Computed values

## TiO₂ glass, reaction Ti-O + HBr → Ti-Br + H-O of one molecule with one Ti-O bond, one 1.74 Å bond taken as typical, in a 165° Ti–O–Ti linkage with 6 O on the attacked Ti and 2 Ti on the leaving-group O, once the product has formed
r2SCAN+rVV10 results
remark: a learned potential made the glass; other bonds change too; the molecule splits at another bond first; the attacked bond doesn't fully break
interatomic distance from the attacked Ti center to the leaving-group O: 1.95 Å
Ti···Br separation of the attacked centre and the guest molecule's Br: 2.55 Å
separation between the incoming molecule's Br and the transferred H: 2.71 Å
distance between the leaving O and the transferred H: 0.99 Å